DFT results

[r²SCAN] Sm3Co2Ge4 in No. 12, (20-3) surface: surface energy = 1.10 J m-2
[r²SCAN] Ca3AuN in Pm-3m: magnetic moment per atom = 0.00 μ_B/atom
[r²SCAN+DMFT at 600 K with a fixed double counting] L21 Co2ZrAl, double counting: fixed, bands: r2scan, kelvin: 600: relative DMFT spectral weight of the magnetic ions at the poorer gap edge (taken as 0 for no gap or a gap set by a wide band) = 0.00 %
[r²SCAN] MgGa2GeN4 in No. 31: volume = 11.5 Å³/atom
[r²SCAN] Ca2AlVO5 in No. 46: shear elastic modulus = 76 GPa, elastic modulus = 195 GPa
[r²SCAN] AuSb in No. 225: volumetric mass density = 11.43 g cm⁻³, energy relative to competing phases = 27 meV atom⁻¹, cohesive energy per atom = 3.00 eV per atom, DOS at EF = 0.47 per eV per atom
[the RPA on formation and cohesion (on r²SCAN's orbitals)] CoAl6 in No. 63 (remark: from ferromagnetic hcp Co): compound formation energy from RPA total energies = -0.18 eV per atom
[diffusion Monte Carlo on cohesion (with LDA's fixed nodes, against r²SCAN+rVV10)] Li2CaSiSe4 in No. 121: diffusion Monte Carlo correction to the cohesive energy = -0.08 eV per atom